Calculated properties

crystal & case & method & remark & net Ir growth per cycle (400 °C) [atoms/nm²] \\
\hline
thermal ALD of Ir on Ir(111) from Ir(MeCp)(chd), then O3, then H2 & doses: 10 Pa for 2 s then 100 Pa for 10 s then 100 Pa for 10 s, with 5 s purges, chd: 1,3-cyclohexadiene & a mean-field microkinetic model on rev-vdW-DF2 (worse than guessing on published processes) & this model missed its lab check; the model has no sink for the precursor's carbon, so any that stays limits growth; etching; that may be false, as this functional puts deposition too far uphill; etching may be this functional's error & -0.23 \\